Crystal; Space group; System; Theory; Remark; Surface energy [J/m2]
(-113)-oriented AgZr15O32 surface; P1, triclinic; -; r2SCAN meta-GGA; may be polar; 1.15
Ca3ZnNi4(SO4)8; C2/m; (001) surface; r2SCAN+U; -; 0.62
(111)-oriented chalcopyrite BeGeP2 surface; -; -; r2SCAN+rVV10; may be polar; 1.45
(103)-oriented LaZnSbO surface; P4/nmm, tetragonal; -; r2SCAN+rVV10; may be polar; 0.89